Task: estimate the r²SCAN molecular dynamics result for the recoil ejection of C from the surface of diamond(111), with one H on each top C atom (kick along the outward normal to C, 4 C-C bonds to the surface, 1.59 Å below the highest atom, 0.88 nm² cell at 0 K, one trajectory at 25.55 eV recoil).
Answer: rise of the C (at 39.54 fs) 3.52 Å, rise of the C (at 51.78 fs) 4.04 Å and rise of the C (at 63.2 fs) 4.51 Å